Formula & Symmetry & Case & Functional & Remark & Result \\
\hline
a-Si$_4$O$_5$N$_2$ & - & one H2 molecule, at the minimum-energy site of one simulation cell, centre 2.89 Å from the closest atom of the guest-free glass, closest contact H···O = 2.73 Å & r²SCAN on r²SCAN+rVV10 geometries & not checked against measurements; a learned potential made the glass & solution energy (from the free gas, negative if bound) -0.05 eV \\
excess Sb atom in non-crystalline Si$_2$N$_2$O & - & +1 charge state, Fermi level at the middle of the gap, averaged over supercells using the most stable site in each & HSE06 on r²SCAN geometries & not checked against measurements; a learned potential made the glass; the guest binds to a flaw of the glass in some cells & solution energy (against a free Sb atom) 0.25 eV \\
excess Al atom in non-crystalline Al$_2$O$_3$ & - & +3 charge state, Fermi level at the middle of the gap, averaged over supercells using the most stable site in each & HSE06 on r²SCAN geometries & not checked against measurements; a learned potential made the glass & solution energy (against a free Al atom) -6.30 eV \\
interstitial La atom in amorphous hydrogenated silicon nitride, a-SiN:H, containing 20 at.% H & - & +2 charge state, Fermi level at the middle of the gap, averaged over supercells using the most stable site in each & DFT (r2SCAN) & not checked against measurements; the glass is a bond-switching model; charge or spin leaves the guest in some cells; the guest binds to a flaw of the glass in some cells & solution energy (against bulk La) -0.96 eV; solution energy (against a free La atom) -4.89 eV \\
amorphous SiO2 & - & one NH3 molecule, at one cell's lowest site, centred 2.22 Å from the nearest atom of the undisturbed glass, closest contact N to Si 2.02 Å & r²SCAN on r²SCAN+rVV10 geometries & not checked against measurements; a learned potential made the glass & solution energy (from the free gas, negative if bound) -0.41 eV \\
excess Cu atom in non-crystalline W$_{50}$Si$_{20}$N$_{30}$ & - & atom relaxed after insertion at the largest voids, unweighted mean over sites & RPBE on r²SCAN geometries & not checked against measurements; a learned potential made the glass; the glass settled further at some sites & solution energy (against bulk Cu) 0.80 eV \\
amorphous Al2O3 & - & one Ar atom, at one cell's lowest site, centred 2.48 Å from the nearest atom of the undisturbed glass, closest contact Ar to O 2.66 Å & r²SCAN+rVV10 & not checked against measurements; a learned potential made the glass; bonds of the glass change; counted from a lower form of the glass & solution energy (from the free gas, negative if bound) 1.35 eV; zero-point correction to the solution energy 0.04 eV \\
Nb$_2$N (niobium nitride) & P$\bar{3}$1m & silicon-for-nitrogen substitution, most stable of the symmetry-inequivalent sites, chemical-potential limits from the pure elements or the onset of spontaneous vacancies, other compounds neglected & DFT (r2SCAN) & not checked against measurements & solution energy (Nb-rich, Si from bulk Si) 1.44 eV; solution energy (N-rich, Si from bulk Si) 4.60 eV \\
RuSi (ruthenium silicide) & Pm$\bar{3}$m & V_Ru–B complex, B next to 2 Si and 4 Ru, host Si displaced off the lattice sites, including the vacancy's formation, B taken from α-rhombohedral B, removed Ru referred to the pure element & r²SCAN+rVV10 on rescaled r²SCAN geometries & not checked against measurements & solution energy (without zero-point energy) 4.17 eV \\
TiB$_2$ (titanium boride) & P6/mmm & aluminum-for-boron substitution & PBEsol on r²SCAN geometries & not checked against measurements; may not be converged with the cell's size & solution energy (against bulk Al and bulk B) 4.74 eV \\
excess Cu atom in non-crystalline Ta$_2$N & - & atom relaxed after insertion at the largest voids, unweighted mean over sites & DFT (r2SCAN) & not checked against measurements; a learned potential made the glass; the glass settled further at some sites & solution energy (against bulk Cu) 0.00 eV \\
V$_2$AlC (vanadium aluminum carbide) & P6$_3$/mmc & cobalt-for-aluminum substitution & DFT (r2SCAN) & not checked against measurements & solution energy (against bulk Co and bulk Al) 1.08 eV \\
RuAl intermetallic & Pm$\bar{3}$m & palladium-for-ruthenium substitution, element-rich limits at μ$_i$ = μ$_i$(pure element) or where a vacancy formation energy reaches zero, other compounds neglected & DFT (r2SCAN) & not checked against measurements & solution energy (Ru-rich, Pd from bulk Pd) -0.97 eV; solution energy (Al-rich, Pd from bulk Pd) -2.39 eV \\
VN & P-6m2 & Al on V's site, rich limits set by the pure elements or spontaneous vacancies, ignoring other compounds & optB86b-vdW on r²SCAN geometries & not checked against measurements; a structure wasn't relaxed in its final electronic state & solution energy (V-rich, Al from bulk Al) 2.40 eV; solution energy (N-rich, Al from bulk Al) -0.34 eV \\
a-SiCN:H (39 at.% H, Si$_{36}$N$_{22}$C$_{28}$H$_{54}$) & - & one triplet O2 molecule, at the minimum-energy site of one simulation cell, centre 2.19 Å from the closest atom of the guest-free glass, closest contact O···H = 2.48 Å & r²SCAN+rVV10 & not checked against measurements; the glass is a bond-switching model; the search can miss sites where the gas takes an electron or reacts & solution energy (from the free gas, negative if bound) -0.23 eV; zero-point correction to the solution energy 0.02 eV \\
single Ru impurity atom in glassy SiO$_2$ with 1 OH group to 6 Si & - & q = 0, ensemble mean over amorphous models, lowest-energy site in each & r²SCAN+rVV10 on r²SCAN geometries & not checked against measurements; the glass is a bond-switching model & solution energy (against bulk Ru) 4.16 eV; solution energy (against a free Ru atom) -2.51 eV \\